According to r2SCAN meta-GGA, a H–vacancy defect pair (H$_{i}$–V$_{O}$) in wurtzite BeO (charge +1, atom: O with 4 Be at 1.58 to 1.68 Å, 2.7 Å from the defect) (remark: the H fills the vacancy) has an O Bader charge q (ground state) of -1.73 e and a change in O Bader charge relative to the perfect crystal of -0.01 e.